{"formula": "orthorhombic Ti2CaBaO6", "sg": "Pmm2", "xc": "r2SCAN", "remark": "without LO-TO splitting", "highest-frequency Γ mode without LO–TO splitting [cm-1]": 802}
{"formula": "rhombohedral FeSrSb2O6", "sg": "R3", "xc": "MACE-MPA-0 (machine-learned potential)", "remark": "without LO-TO splitting", "highest-frequency Γ mode without LO–TO splitting [cm-1]": 681}
{"formula": "rhombohedral PbGeS2O8", "sg": "R-3m", "xc": "MACE-MPA-0 (machine-learned potential)", "remark": "without LO-TO splitting", "highest-frequency Γ mode without LO–TO splitting [cm-1]": 1081}
{"formula": "Cu4NpO5", "sg": "I4/m", "xc": "PBEsol", "remark": "without LO-TO splitting", "highest-frequency Γ mode without LO–TO splitting [cm-1]": 472}